Task: estimate the rev-vdW-DF2 result for solid C3H6NSb (SMILES [CH3][Sb]([CH3])[C]#N) (molecular crystal, space group C2/c, 4 formula units per primitive cell).
Answer: mean Sb-C bond length 2.205 Å, closest intermolecular Sb···N contact 2.70 Å, closest intermolecular Sb···Sb contact 3.75 Å and closest intermolecular Sb···C contact 3.86 Å

Task: estimate the r2SCAN-D4/SMD//B3LYP-D4 result for the aqueous cleavage of the Zn-O bond of Zn(OH)(H2O)2-OSn(OH)3 (a cluster model of an oxide of In, Ga, Zn or Sn, such as IGZO or ITO) by F⁻ (3 further explicit waters, etchant at 1 mol/L, a path on which the metal first binds the new group) (remark: this method missed its lab check; includes the metal's uptake of water; the metal may hold too few waters; forms with a further bridge, which can be much lower, were left out).
Answer: ΔG of the reactant complex vs. separated reactants (25 °C) -95.8 kJ/mol and Gibbs free energy of the first transition state (Zn-F bond formation) relative to the separated reactants at 25 °C -81.3 kJ/mol

Q: What does hybrid DFT (HSE06) give for an As-vacancy defect close to the Al$_2$O$_3$-on-GaAs(001) interface (GaAs termination: Ga) (7.6 Å into the GaAs from interface 1, the upper cation-terminated (001) face of GaAs against Al2O3, at a site bonded to 4 Ga, Fermi level at the VBM of GaAs, against grey As) (remark: one site in one model; not checked against measurements)?
A: The formation energy, charge state +3 is 3.24 eV, the formation energy, charge state +2 is 3.27 eV, the formation energy, charge state +1 is 2.94 eV, the formation energy, charge state 0 is 3.68 eV and the formation energy, charge state -1 is 4.28 eV.

Q: What does DFT (r2SCAN) give for a Ga atom (with a share of the trapped electrons; neighbours O at 1.91 and 1.93 Å; nearest metal Zn at 2.57 Å; 2.3 Å from the defect) at an O vacancy holding one H (charge -1; as H on metal; the missing O was bonded to 1 Ga and 3 Zn; nearest metals Zn at 1.8 Å, Zn at 1.9 Å, Ga at 2.3 Å, Zn at 2.4 Å and Zn at 3.3 Å) in amorphous Ga-Zn mixed oxide with a molar Ga-to-Zn ratio of 1:2 (remark: not checked against measurements; a learned potential made the glass; metals trap two of the electrons, and in HSE06 such forms are almost never as stable as charge +1; includes a lasting rearrangement of the glass; without the cell's charged background, about 0.2 eV higher per unit of positive charge; with the core hole its sign may differ)?
A: The initial-state contribution to the Ga 1s binding energy shift from the average over Ga atoms in the defect-free film is 0.53 eV and the initial-state contribution to the Ga 1s binding energy shift, referenced to the same atom with no defect present is 0.58 eV.

Task: estimate the DFT (r2SCAN) result for cubic (B1) Al$_{0.75}$Sc$_{0.25}$N with 2.08% cation-site Si and 2.08% anion-site C substitution (stress-free, one quasi-random Al35Sc12SiCN47 cell) (remark: not checked against measurements).
Answer: lattice constant a 4.177 Å

Q: What does optB88-vdW//rev-vdW-DF2 give for the dissociation step Al(N(CH$_3$)$_2$)3Cl(ad) → Al(N(CH$_3$)$_2$)3(ad) + Cl(ad) on the Al/Ru-terminated RuAl(110) slab (remark: the same calculation in rev-vdW-DF2 missed its lab check)?
A: The activation energy from the adsorbed reactant is 0.49 eV.

Task: estimate the r2SCAN+rVV10//rev-vdW-DF2 result for adsorbed BH$_3$ on Me-amd-precovered (2.5 nm⁻²) Rh(111) (1.57 nm² cell, Me-amd: N,N'-dimethylacetamidinate) (remark: the same calculation in rev-vdW-DF2 missed its lab check on clean surfaces; the slab's lower magnetic state isn't used; the clean surface's cell may differ in width).
Answer: change in adsorbate binding energy from the clean surface (positive = weakened, negative = strengthened) 0.05 eV

Q: What does hybrid DFT (HSE06) give for an Al self-interstitial in wurtzite AlN in P6$_3$mc, no. 186 (net spin 1 μB at charge 0 and 0 μB at charge -1, in a metastable form at charge -1) (remark: such values missed their lab check)?
A: The emission FWHM at 0 K for hole capture in charge state -1 is 0.53 eV.

Task: estimate the r2SCAN ΔSCF on r2SCAN+rVV10 geometries result for an Al atom (bonded to 3 C, and to O of the surface) of intact adsorbed AlEt3 on clean anatase TiO$_2$(101) (coverage 0.86 per nm²) (remark: its lab check passed, but had no case like this; its calibration, in a metal, may not carry over; at best metastable, as a reacted form is lower).
Answer: binding energy E$_b$ of the aluminum 2p3/2 level with respect to the vacuum level of the surface without adsorbates (calibrated to one measured line) 77.55 eV

Task: estimate the LAK on r2SCAN geometries result for an O atom (bonded to 4 In at 2.04 to 2.30 Å) in amorphous In-Zn oxide (In:Zn = 5:1) (defect-free, quenched sample 6) (remark: such values missed their lab check; a learned potential made the glass).
Answer: ¹⁷O quadrupole coupling C_Q (eQV_zz/h) 2.47 MHz

Task: estimate the hybrid DFT (HSE06) result for the complex formed by a N substitutional on O and a Si substitutional on Y in C-type Y$_2$O$_3$ (charge -1, spin 1/2, on the Y site with 6 O at a mean 2.28 Å, about C1 symmetry, nucleus: O with 1 Si at 1.69 Å and 3 Y at 2.50 to 2.78 Å, 2.62 Å from the atom with the most spin) (remark: this charge is never the stable one).
Answer: isotropic ¹⁷O HFCC -33.5 MHz, ¹⁷O dipolar hyperfine coupling T (A∥ = a$_{iso}$ + 2T) -2.01 MHz, C$_Q$(¹⁷O) -4.19 MHz, η$_{EFG}$ 0.25, N↑ − N↓ in the atom's Voronoi cell 0.051 electrons and N$_s$↑ − N$_s$↓ in the atom's PAW sphere 0.004 electrons

Task: estimate the r2SCAN+rVV10 result for t-Hf$_{0.5}$Zr$_{0.5}$O$_2$ (space group P42/nmc) with 6.25% La on cation sites, 1.56% compensating V_O and 1.56% uncompensated V_O, each per O site (stress-free, one quasi-random Hf15Zr15La2O62 cell) (remark: the tetragonal cell is distorted, and is tetragonal only on average).
Answer: mean bond length around La 2.423 Å and mean bond length around Hf 2.123 Å

Task: estimate the DFT (r2SCAN) result for interstitial Cl in Ag in Fm$\bar{3}$m, no. 225 (most stable site, Cl next to 6 Ag) (remark: rough, from a coarse k-mesh).
Answer: trace of the relaxation volume tensor 32.6 Å³

Q: What does DFT (r2SCAN) give for the complex formed by a Ba substitutional on Hf and a Ti substitutional on Hf in monoclinic HfO$_2$ (charge -2) (remark: such values missed their lab check)?
A: The initial-state O 1s core-level binding energy shift relative to the pristine crystal for an atom 1.1 Å from the defect center is -0.21 eV, the initial-state O 1s core-level binding energy shift relative to the pristine crystal for an atom 2.0 Å from the defect center is 0.01 eV, the initial-state O 1s core-level binding energy shift relative to the pristine crystal for an atom 2.3 Å from the defect center is 0.09 eV, the initial-state O 1s core-level binding energy shift relative to the pristine crystal for an atom 2.7 Å from the defect center is -0.73 eV, the initial-state O 1s core-level binding energy shift relative to the pristine crystal for an atom 3.0 Å from the defect center is -0.34 eV and the initial-state O 1s core-level binding energy shift relative to the pristine crystal for an atom 3.3 Å from the defect center is -0.64 eV.

Q: What does G0W0@ωB97X-D3(BJ)//ωB97X-D3(BJ) give for gaseous CH2=CHCN (name: acrylonitrile)?
A: The binding energy of occupied level 7, counted from the highest, with levels of like energy grouped is 18.3 eV.

Task: estimate the DD-r2SCAN result for Ga on Zn's site next to a vacancy of Zn in wurtzite ZnO in P63mc (in its lowest form at each charge) (remark: not checked against measurements).
Answer: lowest principal elastic dipole moment at charge 0 (positive sign: defect expands the lattice) 0.7 eV, intermediate eigenvalue of the elastic dipole tensor in charge state 0 (positive for lattice expansion) 1.3 eV and maximum eigenvalue of the elastic dipole tensor P$_{ij}$ for q = 0 (positive = expansive) 1.9 eV